Calculated properties

[DFT-PBEsol] AlLiZn (P4mm): unit cell dimension a = 2.751 Å, c = 6.597 Å, density = 3.303 g cm⁻³, average nearest-neighbor distance = 2.737 Å